Calculated properties

HSE06 gives Ag on Al's site in wurtzite AlN in P63mc (charge 0, spin 1, about C1 symmetry, nucleus: Ag with 4 N at 2.12 to 2.17 Å, part of the defect, 2.17 Å from the atom with the most spin) (remark: transition-metal guests' couplings missed their lab check; the orbital term is left out, and may be large) an anisotropic ¹⁰⁷Ag hyperfine constant b (A_∥ = a + 2b) of 6.63 MHz.